Computed values

According to harmonic transition-state theory on optB88-vdW//rev-vdW-DF2, *MoOCl3 → *MoCl3 + *O on NH*-precovered Mo(110), 10.7 NH* nm⁻² (surface cell area 1.12 nm²) (remark: the same calculation in rev-vdW-DF2 missed its lab check on clean surfaces' barriers; the layer rearranges into a higher form than its reference, and a lower one may exist; may be too fast, as any rise to the separated fragments isn't counted; further bonds break past the saddle) has a log10 of the probability of reaction per impinging gas molecule at 300 °C, provided the layer does not block it of 0.0.
According to harmonic transition-state theory on RPBE//rev-vdW-DF2, the step CH3CH2OH* → CH3CHOH* + H* on p-cymene-precovered Ru(0001) (0.6 p-cymene/nm²) (1.59 nm² cell, cymene: p-cymene) (remark: any barrier to entering the layer is left out) has a log10 of the probability of reaction per impinging gas molecule at 300 °C, provided the layer does not block it of -11.5.
At the harmonic transition-state theory on rev-vdW-DF2 level, the reaction Rh(C2H4)2(acac)* → Rh(C2H4)2* + acac* on Rh(111) precovered with 10.2 H per nm² (1.57 nm² cell, acac: acetylacetonate) (remark: this method missed its lab check on clean surfaces' barriers; any barrier to entering the layer is left out; may be too fast, as any rise to the separated fragments isn't counted) shows a log10 of the probability of reaction per impinging gas molecule at 300 °C, provided the layer does not block it of 0.0.